WC (tungsten monocarbide) [No. 187], point defect S_i, most stable configuration, S on the site of a displaced C atom, 6 W and 9 C neighboring S, host C left off lattice positions
functional: r2SCAN
closest S-W contact: 2.31 Å
closest S-C contact: 2.86 Å
S–vacancy distance (vacancy on the nearest ideal C site): 0.05 Å